Calculated properties

When BaPt2Zn3 (P6/mmm) is calculated with r²SCAN, the heat of formation is -0.60 eV/atom.